First-principles data

A neutral V_Si center (site 3 of 6) in Si₈C₇Ge (Pmm2, No. 25) (64-atom cell) was studied in GFN1-xTB (tight binding), where its density of states within about 0.4 eV of the Fermi energy equals 0.171 states/eV per atom.
A Sn_Ga center (site 4 of 6) in Ga₆N₃As₂Sb (Cm, No. 8) (1 in 18) was studied in optPBE-vdW, where its density of states within about 0.4 eV of the Fermi energy equals 0.068 states/eV per atom.
A W_Ti center (site 2 of 2) in Ti₃SnC (C2/m, No. 12) (1 in 18) was studied in r²SCAN, where its density of states within about 0.4 eV of the Fermi energy equals 0.858 states/eV per atom.
A Pt_Au center (site 2 of 3) in Pd₆Au₅Zn (Immm, No. 71) (10% Pt) was studied in r²SCAN, where its density of states within about 0.4 eV of the Fermi energy equals 0.687 states/eV per atom.
Within r2SCAN+D3(BJ), Ti substituting for In in Bi2Te3-type In2Te3 (R-3m) (1 in 14) is found to have a density of states within about 0.4 eV of the Fermi energy of 0.270 states/eV per atom.
Zr₅N₅O₂ (C2/m, No. 12) was studied in HSE, where its density of states within about 0.4 eV of the Fermi energy equals 0.081 states/eV per atom.
Within HSEsol, a neutral Teᵢ center in Mo₃ReS₆Te₂ (Pmm2, No. 25) (24-atom cell) is found to have a density of states within about 0.4 eV of the Fermi energy of 0.136 states/eV per atom.
Within r²SCAN, Sr₂Pd₄BiSb (C2/c, No. 15) is found to have a density of states within about 0.4 eV of the Fermi energy of 0.416 states/eV per atom and an E_mix (ref. SrPd₂Bi and SrPd₂Sb, both Pmmn) of -0.730 meV/atom.
Within r2SCAN+SOC, a neutral Hf vacancy in SnHf2MoS8 (C2/m) (24-atom cell) is found to have a density of states within about 0.4 eV of the Fermi energy of 0.293 states/eV per atom.
Within HSE, a neutral V_In center in BiInNi₂O₆ (R3, No. 146) (40-atom cell) is found to have a density of states within about 0.4 eV of the Fermi energy of 0.085 states/eV per atom, a near-EF spin polarization of -63.07 %, a net magnetic moment of the simulation cell (spin only) of 7 μB and a largest atomic spin magnetic moment of 1.614 μB.
Within revTPSS, a neutral V_Rh center (site 1 of 3) in Ba₂Rh₅Ge₄ (Fmmm, No. 69) (33-atom cell) is found to have a density of states within about 0.4 eV of the Fermi energy of 0.438 states/eV per atom.
A Mn_Co center (next to 4 Co and 8 Pt) in FeCo₃Pt₄ (I4/mmm, No. 139) (1 in 12) was studied in r²SCAN, where its density of states within about 0.4 eV of the Fermi energy equals 0.600 states/eV per atom, its near-EF spin polarization equals -48.77 %, its net magnetic moment of the simulation cell (spin only) equals 44.68 μB and its largest atomic spin magnetic moment equals 3.825 μB.
Within BLYP, a Ru_Ir center in IrGe₄ (P3₁21, No. 152) (1 in 6) is found to have a density of states within about 0.4 eV of the Fermi energy of 0.266 states/eV per atom.
A neutral Moᵢ center in MoReS₃Te (Pm, No. 6) (24-atom cell) was studied in r2SCAN+rVV10, where its density of states within about 0.4 eV of the Fermi energy equals 0.471 states/eV per atom.
A neutral Zr_Sb center in Sc₃ZrSb₂ (P4̄m2, No. 115) (24-atom cell) was studied in MVS, where its density of states within about 0.4 eV of the Fermi energy equals 0.795 states/eV per atom.
Within r²SCAN, a neutral Cu-on-Pd antisite in Sr2PdCuAs2 (P-6m2) (24-atom cell) is found to have a density of states within about 0.4 eV of the Fermi energy of 0.172 states/eV per atom.
An Ag_Rh center (next to 4 Ir and 8 Rh) in IrRh₆Zn (P4/mmm, No. 123) (1 in 24) was studied in r²SCAN, where its density of states within about 0.4 eV of the Fermi energy equals 0.970 states/eV per atom.
Within r²SCAN, a C_N center in CaRuBN (P4/nmm, No. 129) (1 in 8) is found to have a density of states within about 0.4 eV of the Fermi energy of 0.528 states/eV per atom.
Within AM05, a neutral Al_Cr center in CrAl₇ (Fm3̄m, No. 225) (32-atom cell) is found to have a density of states within about 0.4 eV of the Fermi energy of 0.473 states/eV per atom, a near-EF spin polarization of -4.00 %, a net magnetic moment of the simulation cell (spin only) of 8.957 μB and a largest atomic spin magnetic moment of 2.784 μB.
A neutral W_Al center in V₃W₂Al (P4/mmm, No. 123) (24-atom cell) was studied in revTPSS, where its density of states within about 0.4 eV of the Fermi energy equals 0.831 states/eV per atom.
A neutral Cᵢ center in RuAl₁₂ (Im3̄, No. 204) (26-atom cell) was studied in HISS, where its density of states within about 0.4 eV of the Fermi energy equals 0.247 states/eV per atom.
Sn4SO2Se3Te2 (Pm) was studied in GGA-PBEsol, where its density of states within about 0.4 eV of the Fermi energy equals 0.203 states/eV per atom.
A neutral V_Sn center (site 1 of 3) in La₂Ag₃CuSn₄ (P4̄m2, No. 115) (30-atom cell) was studied in r²SCAN, where its density of states within about 0.4 eV of the Fermi energy equals 0.410 states/eV per atom.
A neutral V_Se center (site 2 of 5) in Hf₄TaSe₁₀ (P3̄m1, No. 164) (45-atom cell) was studied in HSE06+D3(BJ), where its density of states within about 0.4 eV of the Fermi energy equals 0.282 states/eV per atom.